Task: estimate the HISS result for a Sn-for-Ga substitution paired with a N monovacancy in alpha-gallium(III) nitride (net spin 0 μB at charge +2 and 1 μB at charge +1) (remark: from an extrapolated curve; such barriers missed their lab check, and real ones can be far lower).
Answer: classical thermal barrier for electron capture from the 1D configuration-coordinate model, starting charge state +2 0.04 eV

Task: estimate the DD-r²SCAN result for interstitial Mo in 4H-carborundum (net spin 2 μB at charge +2 and 1 μB at charge +1) (remark: the spin is unsure; from an extrapolated curve; such barriers missed their lab check, and real ones can be far lower).
Answer: classical hole capture barrier at charge +1 from the configuration coordinate diagram 0.45 eV

Task: estimate the HISS result for S on Si's site in diamond cubic Si (space group Fd-3m) (net spin 1 μB at charge +1 and 0 μB at charge 0) (remark: from an extrapolated curve; such barriers missed their lab check, and real ones can be far lower).
Answer: classical thermal barrier for electron capture from the 1D configuration-coordinate model, starting charge state +1 0.79 eV

Q: What does HSE give for a Rh-for-Al substitution in alpha-aluminium oxide (net spin 1 μB at charge -3 and 0 μB at charge -4) (remark: one charge is never the lowest (negative U); an unsure charge correction; such barriers missed their lab check, and real ones can be far lower)?
A: The classical thermal barrier for electron capture from the 1D configuration-coordinate model, starting charge state -3 is 0.18 eV and the Marcus barrier for electron capture in charge state -3 is 0.14 eV.

Q: What does HISS give for a Si-for-Zr substitution in monoclinic zirconium oxide (net spin 0 μB at charge 0 and 1 μB at charge -1, in a metastable form at charge 0) (remark: from an extrapolated curve; such barriers missed their lab check, and real ones can be far lower)?
A: The classical thermal barrier for electron capture from the 1D configuration-coordinate model, starting charge state 0 is 0.28 eV and the Marcus barrier for electron capture in charge state 0 is 0.14 eV.

Task: estimate the HSE result for a Mo-for-Hf substitution in monoclinic hafnium dioxide (net spin 1 μB at charge +1 and 2 μB at charge 0) (remark: the host also self-traps holes; from an extrapolated curve; such barriers missed their lab check, and real ones can be far lower).
Answer: classical hole capture barrier at charge 0 from the configuration coordinate diagram 0.83 eV

Q: What does DD-r²SCAN give for an Ag-for-Si substitution in beta-trisilicon tetranitride (space group P63/m) (net spin 3 μB at charge 0 and 2 μB at charge -1) (remark: from an extrapolated curve; such barriers missed their lab check, and real ones can be far lower)?
A: The classical hole capture barrier at charge -1 from the configuration coordinate diagram is 0.34 eV.

Task: estimate the HSE result for a Fe-for-Si substitution in low quartz (silicon dioxide) (net spin 3 μB at charge +1 and 4 μB at charge 0) (remark: from an extrapolated curve; such barriers missed their lab check, and real ones can be far lower).
Answer: classical hole capture barrier at charge 0 from the configuration coordinate diagram 0.06 eV and hole capture barrier from Marcus theory (initial charge state 0) 0.07 eV